Q: What does r2SCAN0 give for ordered Zr0.5Hf0.5SSe in P-3m1?
A: The theoretical max. energy gap near EF is 1.769 eV and the theoretical E_gap (HOMO-LUMO) is 1.769 eV.

Q: What does r2SCAN+D3(BJ) give for an isolated sheet of GeSSe in P3m1 (2 ML)?
A: The theoretical bandgap energy is 0.21 eV.

Q: What does HSE06@PBE give for InAlS3 in R-3?
A: The theoretical lowest direct band-gap energy E_dir is 2.396 eV.

Q: What does GGA-PBEsol give for a neutral Hg vacancy in HgZnS2 in R3m (28-atom cell) (remark: doubtful: the moment doesn't fit the electron count, so bands are partly filled on this k-mesh)?
A: The theoretical max. energy gap near EF is 0.668 eV and the theoretical E_gap (HOMO-LUMO) is 0.000 eV.